First-principles data

| formula | space group | method | remark | formation energy per atom [eV atom⁻¹] |
|---|---|---|---|---|
| Ag2ZnSnTe4 | I-4 | WC | doubtful: it includes the strain energy of another functional's geometry | -0.16 |
| V5RhGa2 | P-4m2 | LDA | doubtful: it includes the strain energy of another functional's geometry | -0.36 |